DFT results

We ran harmonic transition-state theory on optB88-vdW//rev-vdW-DF2 on the reaction AlBr2Cl* → AlBrCl* + Br* on Al-terminated D023-ZrAl3(110) (remark: the same calculation in rev-vdW-DF2 missed its lab check on barriers) and found that its log10 of the forward rate constant in s⁻¹ (200 °C) is 11.9, its log10 of the forward rate constant in s⁻¹ (300 °C) is 12.0, its log10 of the forward rate constant in s⁻¹ (400 °C) is 12.1, its log10 of the backward rate constant in s⁻¹ (300 °C, per site at unit coverages) is 10.8 and its log10 of the reaction probability per collision from the gas (300 °C) is 0.0. We ran harmonic transition-state theory on RPBE//rev-vdW-DF2 on *SiH(CH3)3 → *SiH(CH3)2 + *CH3 on Ru(0001) (CH3 precoverage 5.9 nm⁻²) (in-plane cell area 1.02 nm²) (remark: an adsorbed state may be short-lived; only an estimate, as no saddle converged; may be too fast, as any rise to the separated fragments isn't counted; the reactant is unbound in this method, so this means little) and found that its log10 of the forward rate constant in s⁻¹ (200 °C) is -3.3, its log10 of the forward rate constant in s⁻¹ (300 °C) is -0.9 and its log10 of the forward rate constant in s⁻¹ (400 °C) is 0.9. We ran harmonic transition-state theory on RPBE//rev-vdW-DF2 on the reaction Ta(CH3)3Cl2* → Ta(CH3)3Cl* + Cl* on Si-terminated TaSi2(10-12) precovered with 3.9 N(CH3)2 per nm² (1.53 nm² cell) (remark: may be too fast, as any rise to the separated fragments isn't counted; the reactant is unbound in this method, so this means little) and found that its log10 of the forward rate constant in s⁻¹ (200 °C) is -10.6, its log10 of the forward rate constant in s⁻¹ (300 °C) is -6.7 and its log10 of the forward rate constant in s⁻¹ (400 °C) is -3.9. We ran harmonic transition-state theory on r2SCAN+rVV10//rev-vdW-DF2 on the reaction MoCl4* → MoCl3* + Cl* on Mo(110) precovered with 10.7 CO per nm² (1.12 nm² cell) (remark: the same calculation in rev-vdW-DF2 missed its lab check on clean surfaces' barriers; it may split as it lands; a ligand has nearly left the adsorbed molecule; the saddle has no imaginary mode on a rigid slab; may be too fast, as any rise to the separated fragments isn't counted) and found that its log10 of the forward rate constant in s⁻¹ (200 °C) is 13.0, its log10 of the forward rate constant in s⁻¹ (300 °C) is 13.1 and its log10 of the forward rate constant in s⁻¹ (400 °C) is 13.1. We ran harmonic transition-state theory on r2SCAN+rVV10//rev-vdW-DF2 on the dissociation of adsorbed CH2CH2I into adsorbed C2H4 and I on Pt(111) (remark: the same calculation in rev-vdW-DF2 missed its lab check on barriers) and found that its log10 of the forward rate constant in s⁻¹ (200 °C) is 12.7, its log10 of the forward rate constant in s⁻¹ (300 °C) is 12.8, its log10 of the forward rate constant in s⁻¹ (400 °C) is 12.9 and its log10 of the backward rate constant in s⁻¹ (300 °C, per site at unit coverages) is -1.0. We ran harmonic transition-state theory on RPBE//rev-vdW-DF2 on the reaction Ru(dmbd)(CO)3* → Ru(CO)3* + dmbd* on Al-terminated RuAl(100) precovered with 1.2 dmbd per nm² (1.61 nm² cell, dmbd: 2,3-dimethylbutadiene) (remark: may be too fast, as any rise to the separated fragments isn't counted; the reactant is unbound in this method, so this means little) and found that its log10 of the forward rate constant in s⁻¹ (200 °C) is 7.2, its log10 of the forward rate constant in s⁻¹ (300 °C) is 8.4 and its log10 of the forward rate constant in s⁻¹ (400 °C) is 9.2. When the reaction Ir(C2H4)2(Cp)* → Ir(C2H4)2* + (Cp)* on Ir(111) precovered with 1.2 (Cp) per nm² (in-plane cell area 1.61 nm²) is calculated with harmonic transition-state theory on optB88-vdW//rev-vdW-DF2 (remark: the same calculation in rev-vdW-DF2 missed its lab check on clean surfaces' barriers; DFT didn't follow the whole path; may be too fast, as any rise to the separated fragments isn't counted), the log10 of the forward rate constant in s⁻¹ (200 °C) is 1.6, the log10 of the forward rate constant in s⁻¹ (300 °C) is 3.4 and the log10 of the forward rate constant in s⁻¹ (400 °C) is 4.7. When the elementary step H2* + I* → HI* + H* on HfN(100) with mixed Hf/N termination is calculated with harmonic transition-state theory on r2SCAN+rVV10//rev-vdW-DF2 (remark: the same calculation in rev-vdW-DF2 missed its lab check on barriers; freeing the products takes more than this barrier; the path's real top is probably higher; only an estimate, as no saddle converged; a reactant or product has no intact minimum), the log10 of the forward rate constant in s⁻¹ (200 °C, per site at unit coverages) is -10.0, the log10 of the forward rate constant in s⁻¹ (300 °C, per site at unit coverages) is -6.2 and the log10 of the forward rate constant in s⁻¹ (400 °C, per site at unit coverages) is -3.6. When SiCl2F* → SiCl2* + F* on the Si/Ti-terminated C54-TiSi2(131) surface (lattice parameters a < b < c) is calculated with harmonic transition-state theory on r2SCAN+rVV10//rev-vdW-DF2 (remark: the same calculation in rev-vdW-DF2 missed its lab check on barriers; no saddle, as the path falls straight to the products; further bonds break past the saddle), the log10 of the forward rate constant in s⁻¹ (200 °C) is 12.0, the log10 of the forward rate constant in s⁻¹ (300 °C) is 12.1, the log10 of the forward rate constant in s⁻¹ (400 °C) is 12.2 and the log10 of the backward rate constant in s⁻¹ (300 °C, per site at unit coverages) is 3.7. When MeCp(ads) → cyclo[C(CH2)CHCHCHCH](ads) + H(ads) on Rh(100) is calculated with harmonic transition-state theory on RPBE//rev-vdW-DF2, the log10 of the forward rate constant in s⁻¹ (200 °C) is 8.7, the log10 of the forward rate constant in s⁻¹ (300 °C) is 9.4, the log10 of the forward rate constant in s⁻¹ (400 °C) is 9.8 and the log10 of the backward rate constant in s⁻¹ (300 °C, per site at unit coverages) is 7.2. When the reaction cyclo[CH2CH2CH2CH2CH]* → cyclo[CH2CH2CH2CHCH]* + H* on Cu(111) is calculated with harmonic transition-state theory on RPBE//rev-vdW-DF2, the log10 of the forward rate constant in s⁻¹ (200 °C) is 7.1, the log10 of the forward rate constant in s⁻¹ (300 °C) is 8.1, the log10 of the forward rate constant in s⁻¹ (400 °C) is 8.9 and the log10 of the backward rate constant in s⁻¹ (300 °C, per site at unit coverages) is 5.9. When the reaction SiH4* → SiH3* + H* on Si-terminated NbSi2(10-12) precovered with 7.8 CH3O per nm² (in-plane cell area 1.53 nm²) is calculated with harmonic transition-state theory on rev-vdW-DF2 (remark: this method missed its lab check on clean surfaces' barriers; the surface itself rearranges; an adsorbed state may be short-lived; it may split as it lands; the layer rearranges into a higher form than its reference, and a lower one may exist; no saddle was found on the path), the log10 of the forward rate constant in s⁻¹ (200 °C) is 4.0, the log10 of the forward rate constant in s⁻¹ (300 °C) is 5.0 and the log10 of the forward rate constant in s⁻¹ (400 °C) is 5.7. We ran harmonic transition-state theory on r2SCAN+rVV10//rev-vdW-DF2 on the reaction SiHCl3* → SiHCl2* + Cl* on Si/Ti-terminated Ti5Si3(0001) (remark: the same calculation in rev-vdW-DF2 missed its lab check on barriers; run without spin, with rev-vdW-DF2's change with spin added; the program warned about an electronic state; the saddle has no imaginary mode on a rigid slab; the barrier may be too low, as DFT didn't follow the whole path; it probably has a faster way to split) and found that its log10 of the forward rate constant in s⁻¹ (200 °C) is 11.6, its log10 of the forward rate constant in s⁻¹ (300 °C) is 11.9, its log10 of the forward rate constant in s⁻¹ (400 °C) is 12.1 and its log10 of the backward rate constant in s⁻¹ (300 °C, per site at unit coverages) is -5.6. When the reaction SiH2I2* → SiHI2* + H* on Ni-terminated δ-Ni2Si(100) (axes b < a < c) precovered with 2.9 PF3 per nm² (in-plane cell area 1.05 nm²) is calculated with harmonic transition-state theory on optB88-vdW//rev-vdW-DF2 (remark: the same calculation in rev-vdW-DF2 missed its lab check on clean surfaces' barriers; the layer rearranges into a higher form than its reference, and a lower one may exist; a pose with a barely broken bond is lower; an adsorbate has partly split; an adsorbed state may be short-lived; it may split as it lands), the log10 of the forward rate constant in s⁻¹ (200 °C) is 12.6, the log10 of the forward rate constant in s⁻¹ (300 °C) is 12.7 and the log10 of the forward rate constant in s⁻¹ (400 °C) is 12.8. We ran harmonic transition-state theory on rev-vdW-DF2 on the reaction Ti(CH3)2Cp2* + H* → Ti(CH3)Cp2* + CH4* on Si-terminated TiSi(210) (axes b < c < a) (remark: this method missed its lab check on barriers) and found that its log10 of the forward rate constant in s⁻¹ (200 °C, per site at unit coverages) is 3.1, its log10 of the forward rate constant in s⁻¹ (300 °C, per site at unit coverages) is 4.9, its log10 of the forward rate constant in s⁻¹ (400 °C, per site at unit coverages) is 6.2 and its log10 of the backward rate constant in s⁻¹ (300 °C, per site at unit coverages) is -3.2. When the reaction cyclo[CH(SiCl3)CHCHCHCH]* → (Cp)* + SiCl3* on Si-terminated ZrSi2(021) (axes c < a < b) is calculated with harmonic transition-state theory on optB88-vdW//rev-vdW-DF2 (remark: the same calculation in rev-vdW-DF2 missed its lab check on barriers), the log10 of the forward rate constant in s⁻¹ (200 °C) is -2.1, the log10 of the forward rate constant in s⁻¹ (300 °C) is 0.8, the log10 of the forward rate constant in s⁻¹ (400 °C) is 2.8, the log10 of the backward rate constant in s⁻¹ (300 °C, per site at unit coverages) is -4.6 and the log10 of the reaction probability per collision from the gas (300 °C) is -5.4. When the reaction Ti(N(CH3)2)Cp(NH)* + H* → TiCp(NH)* + HN(CH3)2* on N/Ti-terminated TiN(100) is calculated with harmonic transition-state theory on optB88-vdW//rev-vdW-DF2 (remark: the same calculation in rev-vdW-DF2 missed its lab check on barriers; the saddle is only one stage's, and another may be higher; DFT didn't follow the whole path), the log10 of the forward rate constant in s⁻¹ (200 °C, per site at unit coverages) is -4.3, the log10 of the forward rate constant in s⁻¹ (300 °C, per site at unit coverages) is -1.3, the log10 of the forward rate constant in s⁻¹ (400 °C, per site at unit coverages) is 0.9 and the log10 of the backward rate constant in s⁻¹ (300 °C, per site at unit coverages) is 5.2. When the reaction ScCp3* + H* → ScCp2* + CpH* on Al/Sc-terminated Al3Sc(111) precovered with 6.9 H per nm² (in-plane cell area 2.03 nm²) is calculated with harmonic transition-state theory on r2SCAN+rVV10//rev-vdW-DF2 (remark: the same calculation in rev-vdW-DF2 missed its lab check on clean surfaces' barriers; the surface itself rearranges; the search may have missed a lower arrangement of the layer; a lower path, on which other bonds change too, may exist; only an estimate, as no saddle converged; may be too fast, as any rise to the separated fragments isn't counted), the log10 of the forward rate constant in s⁻¹ (200 °C, per site at unit coverages) is -9.9, the log10 of the forward rate constant in s⁻¹ (300 °C, per site at unit coverages) is -5.7 and the log10 of the forward rate constant in s⁻¹ (400 °C, per site at unit coverages) is -2.8. We ran harmonic transition-state theory on RPBE//rev-vdW-DF2 on the surface reaction CH3CH(a) → CH2CH(a) + H(a) on the Si termination of HfSi(210) (unit cell axes b < c < a) and found that its log10 of the forward rate constant in s⁻¹ (200 °C) is 5.4, its log10 of the forward rate constant in s⁻¹ (300 °C) is 6.8, its log10 of the forward rate constant in s⁻¹ (400 °C) is 7.7 and its log10 of the backward rate constant in s⁻¹ (300 °C, per site at unit coverages) is 9.8. When scission of Mo(C6H6)2* into Mo(C6H6)* and C6H6* on Si-terminated MoSi2 (112) in its tetragonal form, precovered with 3.6 N(CH3)2 per nm² (in-plane cell area 1.65 nm²) is calculated with harmonic transition-state theory on RPBE//rev-vdW-DF2 (remark: the barrier may be too high, as the path starts above the reactants' lowest state; only an estimate, as no saddle converged; may be too fast, as any rise to the separated fragments isn't counted; the reactant is unbound in this method, so this means little), the log10 of the forward rate constant in s⁻¹ (200 °C) is -29.0, the log10 of the forward rate constant in s⁻¹ (300 °C) is -21.7 and the log10 of the forward rate constant in s⁻¹ (400 °C) is -16.6. We ran harmonic transition-state theory on RPBE//rev-vdW-DF2 on surface Ni(PF3)4 splitting into Ni(PF3)3 and PF3, all adsorbed, on Ni/Si-terminated NiSi(111) precovered with 3.9 CH3 per nm² (in-plane cell area 1.54 nm²) (remark: the barrier may be too high, as the path starts above the reactants' lowest state; may be too fast, as any rise to the separated fragments isn't counted; the reactant is unbound in this method, so this means little) and found that its log10 of the forward rate constant in s⁻¹ (200 °C) is -15.3, its log10 of the forward rate constant in s⁻¹ (300 °C) is -10.6 and its log10 of the forward rate constant in s⁻¹ (400 °C) is -7.3. We ran harmonic transition-state theory on RPBE//rev-vdW-DF2 on the reaction Al(C2H5)(EtCp)* → Al(EtCp)* + C2H5* on Al-terminated Ni2Al3(10-11) (remark: an adsorbate's ring lies on the surface, and has nearly left its metal; the barrier may be too low, as DFT didn't follow the whole path; the barrier may be far too high, as the path may not begin at the reactant's lowest pose) and found that its log10 of the forward rate constant in s⁻¹ (200 °C) is 7.9, its log10 of the forward rate constant in s⁻¹ (300 °C) is 8.9 and its log10 of the forward rate constant in s⁻¹ (400 °C) is 9.5. We ran harmonic transition-state theory on RPBE//rev-vdW-DF2 on the reaction AlI3* → AlI2* + I* on Al/Co-terminated CoAl(110) precovered with 6.6 Cl per nm² (0.91 nm² cell) (remark: the layer rearranges into a higher form than its reference, and a lower one may exist; the saddle has no imaginary mode on a rigid slab; may be too fast, as any rise to the separated fragments isn't counted; the reactant is unbound in this method, so this means little) and found that its log10 of the forward rate constant in s⁻¹ (200 °C) is 4.1, its log10 of the forward rate constant in s⁻¹ (300 °C) is 5.6 and its log10 of the forward rate constant in s⁻¹ (400 °C) is 6.6. When surface Al(CH3)2Cl splitting into Al(CH3)Cl and CH3, all adsorbed, on Al/Ni-terminated NiAl(110) precovered with 3.2 PF3 per nm² (in-plane cell area 0.94 nm²) is calculated with harmonic transition-state theory on r2SCAN+rVV10//rev-vdW-DF2 (remark: the same calculation in rev-vdW-DF2 missed its lab check on clean surfaces' barriers; it may split as it lands; may be too fast, as any rise to the separated fragments isn't counted), the log10 of the forward rate constant in s⁻¹ (200 °C) is 10.0, the log10 of the forward rate constant in s⁻¹ (300 °C) is 10.4 and the log10 of the forward rate constant in s⁻¹ (400 °C) is 10.7.